First-principles data

clean Ir(111) surface, C atom (in a molecule with no bond to the surface; bonded to 3 H and Si; one of 6 alike) of intact adsorbed SiMe3(NHSiMe3), 0.98 nm⁻² coverage; r2SCAN+rVV10 (remark: at best metastable, as a reacted form is lower); C-H bond distance 1.09 angstrom; C-Si bond distance 1.87 angstrom; z − z(top heavy atom of the adsorbate-free surface) 6.0 angstrom
gaseous Pt(MeCp)Me, name: methyl(methylcyclopentadienyl)platinum; G0W0@ωB97X-D3(BJ)//ωB97X-D3(BJ) (remark: not checked against measurements; a ground state's spin is unsure); E$_B$ of occupied level 19 (numbered from the HOMO, degenerate levels grouped) 24.0 eV; E$_B$ of occupied level 20 (numbered from the HOMO, degenerate levels grouped) 27.1 eV
MgO (Fm-3m), Na on Mg's site next to interstitial H, charge 0, Cs symmetry, local vibrational mode: the 2nd highest of 3, a bend or wag of H across its bond to O; HSE06 at r2SCAN's lattice; harmonic vibrational frequency 1173 cm-1
amorphous indium-gallium oxide (1:5 In:Ga), Ga atom (bonded to 4 O; 3.49 Å from the defect) at an O vacancy with one H 4.1 Å away (charge +1; as H on metal; the missing O was bonded to 3 Ga; the metals nearest to the vacant site are Ga at 2.2 Å, Ga at 2.6 Å, Ga at 2.9 Å, Ga at 3.1 Å and Ga at 3.1 Å); LAK on r2SCAN geometries (remark: such values missed their lab check; a learned potential made the glass); ⁷¹Ga quadrupole coupling constant (C_Q) -18.9 MHz
amorphous In-Ga-Zn oxide (In:Ga:Zn = 10:1:1), O atom (bonded to 3 In and 1 Zn; 3.53 Å from the defect) at an O vacancy holding two H (charge 0; as two H on metals; the missing O was bonded to 2 In and 1 Ga; nearest metals In at 1.8 Å, In at 2.1 Å, Ga at 2.9 Å, In at 3.2 Å and In at 3.5 Å); r²SCAN (remark: such values missed their lab check; a learned potential made the glass); ¹⁷O C_Q -4.80 MHz; EFG asymmetry parameter η 0.28
OH/H-terminated Si(100)-(2×1) (one of each per dimer, all OH on the same side of the dimer row), O atom (in a molecule with no bond to the surface; bonded to H and O; accepting an H bond from O, donating an H bond to O; one of 2 alike) of intact adsorbed H2O2, 0.85 nm⁻² coverage; PBEsol ΔSCF on r2SCAN+rVV10 geometries (remark: not checked against measurements; the surface is metastable, as it has a lower form; at best metastable, as a reacted form is lower; less sure, as electrons probably drifted into a level that the hole pulls down; a charge-transfer final state, so the main line may lie higher); chemical shift ΔE$_b$ of the O 1s photoelectron line, referred to O attached to H and a second O in gas-phase H$_2$O$_2$ -3.49 eV
bare m-HfO$_2$(001) surface, O atom (bonded to Ru, and to O and Hf of the surface) of intact adsorbed RuO4, 0.95 nm⁻² coverage; r2SCAN ΔSCF on r2SCAN+rVV10 geometries (remark: its lab check passed, but had no case like this; the surface is metastable, as it has a lower form; a bond of the surface opens; less sure, as electrons probably drifted into a level that the hole pulls down); E$_B$(O 1s) (adsorbate-free surface E$_{vac}$ = 0, calibrated to one experimental line) 539.11 eV; O 1s BE shift from the substrate signal 3.06 eV; final-state component of the O 1s CLS (referenced to the substrate line) -0.30 eV
adsorbed CH$_3$OH → adsorbed CH$_2$OH + adsorbed H on Ru(10$\bar{1}$5) bearing 2.4 Me-amd ligands per nm², 1.69 nm² cell, Me-amd: N,N'-dimethylacetamidinate; harmonic transition-state theory on rev-vdW-DF2 (remark: this method missed its lab check on clean surfaces' barriers); log10 k$_{fwd}$ (s⁻¹) at 200 °C 7.5; log10 k$_{fwd}$ (s⁻¹) at 300 °C 8.3; log10 k$_{fwd}$ (s⁻¹) at 400 °C 8.9; log₁₀(k_−1/s⁻¹), reverse step, per site with θ = 1 for each reacting adsorbate, T = 300 °C 5.9
amorphous InGaZnO$_4$ cooled from the melt at 3 K/ps, O atom (neighbours Zn at 1.88 Å (which has 4 O), Zn at 1.93 Å (4 O), Zn at 2.11 Å (4 O), In at 2.13 Å (3 O); 2.5 Å from the defect) at an O vacancy (charge 0; the missing O was bonded to 2 In and 2 Zn; nearest metals In at 1.9 Å, In at 1.9 Å, Zn at 2.2 Å, Zn at 2.3 Å and Ga at 3.4 Å); r2SCAN ΔSCF (remark: not checked against measurements; a learned potential made the glass); O 1s binding energy relative to the average for oxygen in the defect-free film 0.08 eV
Ni5Al3 (Cmmm), added Al atom, having taken the site of one Ni, which it pushed off, with the a axis shorter than b; r²SCAN (remark: may depend on the cell's size); relaxation volume in a 192-site supercell 23.4 Å³; nearest defect atom–Ni distance 2.49 angstrom
RuSi (Pm-3m), interstitial Sn; r²SCAN (remark: not checked against measurements; it pushes an atom of Si off its site); E$_{sol}$(Sn) vs. bulk Sn 8.49 eV
WSe$_2$ (2H polytype, P63/mmc) containing 6.7×10²⁰ Cl atoms per cm³ on 2.08% of its Se lattice sites, layered bulk crystal, periodic neutral dopants, pristine r2SCAN+rVV10 cell, no SOC; TASK on r2SCAN+rVV10 geometries (remark: not checked against measurements; the sampled k-points may miss some valleys); Fermi level position above the CBM (pristine host, same electron density, compensating jellium) 0.131 eV
one excess Ag atom in amorphous Si-rich silicon nitride (SiN) hydrogenated to 13 at.% H, ground-state site in each structural model, averaged over models; r²SCAN (remark: not checked against measurements; the glass is a bond-switching model; charge or spin leaves the guest in some cells; inside a band); ε(+2/+1) − E$_v$ -0.34 eV
C (Fd$\bar{3}$m), (H$_{\mathrm{i}}$–Ge$_{\mathrm{C}}$) defect complex, total magnetization (μB): 1 for q = 0, 0 for q = -1, metastable minimum for q = 0; HISS + one-dimensional multiphonon theory with HSE06 coupling (remark: the pair isn't bound at some charges; other routes probably dominate; such values missed their lab check badly, and real capture can be far faster); electron capture cross-section σ$_n$ at 300 K via direct multiphonon emission, defect charge q = 0 before capture 1.4e-24 cm²
monoclinic ZrO2 (P21/c), C on O's site next to Ge on Zr's site, charge -1, spin 1/2, on the O site with 4 Zr at a mean 2.21 Å, about C1 symmetry, nucleus: Zr with 6 O at 2.07 to 2.29 Å and 1 C at 2.50 Å, 2.5 Å from the atom with the most spin; HSE (remark: this charge is never the stable one; the isotropic part lacks core polarization); axial hyperfine parameter b of ⁹¹Zr (defined by A∥ = a + 2b) -2.17 MHz
rhombohedral LaAlO$_3$, (V$_{\mathrm{O}}$–Hf$_{\mathrm{Al}}$) defect complex, charge +1, atom: Al with 5 O at 1.90 to 1.91 Å, 1.9 Å from the defect; r2SCAN ΔSCF (remark: such values missed their lab check, which had only other elements); Al 2p core-level shift (CLS) referenced to the ideal bulk crystal -0.28 eV; initial-state contribution to the Al 2p core-level shift relative to the perfect crystal 0.17 eV; final-state relaxation contribution to the Al 2p BE shift from the perfect-lattice value -0.45 eV